First-principles data

| compound | case | theory | lowest Wiberg bond order from Mn to the ligand's O | highest Wiberg bond order from Mn to the ligand's O | Wiberg bond order from Mn to the ligand's OH | Wiberg bond order from Mn to hydroxide | lowest Wiberg bond order from Mn to water | highest Wiberg bond order from Mn to water |
|---|---|---|---|---|---|---|---|---|
| [Mn(HO2)2(H2O2)(OH)(H2O)2](aq) | octahedral, quintet, ligand bound by 2 O and 1 OH, protonated at O ×3 and coordinated O; ligand, in any protonation state: peroxide | ωB97M-V/SMD//B3LYP-D4 with no outer waters | 0.47 | 0.51 | 0.08 | 0.51 | 0.15 | 0.25 |